Computed values

cubic In2O3, Zn_In-H_i pair, charge +1, spin 1/2, on the In site with 6 O at a mean 2.19 Å, about C1 symmetry, nucleus: In with 6 O at 2.15 to 2.26 Å, 2.26 Å from the atom with the most spin by DD-PBE0 on HSE06 geometries → NQCC of ¹¹⁵In 170 MHz, Voronoi atomic spin population ρ -0.005 electrons
InGaZnO4 [P2/m, No. 10], V_Zn-H_i pair, Ga and Zn ordered in rows, charge 0, spin 1/2, about C1 symmetry, nucleus: In with 6 O at 2.14 to 2.24 Å, 3.08 Å from the atom with the most spin by PBEsol on HSE06 geometries (remark: this charge is never the stable one) → NQCC of ¹¹⁵In 179 MHz, Voronoi atomic spin population ρ -0.002 electrons